First-principles data

tetragonal Ta<sub>2</sub>Se (No. 129) | r2SCAN+D4 | net moment 0.00 μB per atom